Computed values

Mg15Zn4O19 (C2/m)
functional: HSE06
energy of formation: -2.51 eV per atom

Ti5N4 (I4/m)
functional: r2SCAN
energy of formation: -1.81 eV per atom

GeSi3C4 (Pmn21)
functional: r2SCAN+rVV10
energy of formation: -0.15 eV per atom

RuNbO4 (P-421m)
functional: r2SCAN
energy of formation: -2.14 eV per atom

BaSrTa2O4N2 (Cmc21)
functional: r2SCAN+rVV10
energy of formation: -2.66 eV per atom

ScCoGe (Pnma)
functional: r2SCAN
energy of formation: -0.69 eV per atom

AgInSi2As4 (I-4)
functional: r2SCAN+rVV10
energy of formation: -0.12 eV per atom

YNbO4 (P2/c)
functional: r2SCAN
energy of formation: -3.46 eV per atom

ZnNiB2O5 (P-1)
functional: PBEsol
energy of formation: -1.80 eV per atom

Cs2Ba3Mo3Re2O20 (I-42d)
functional: r2SCAN
energy of formation: -2.46 eV per atom

Cu2MoTe4 (I-42m)
functional: r2SCAN
energy of formation: -0.15 eV per atom

V16Mo16O87Se (Cm)
functional: r2SCAN+rVV10
energy of formation: -2.18 eV per atom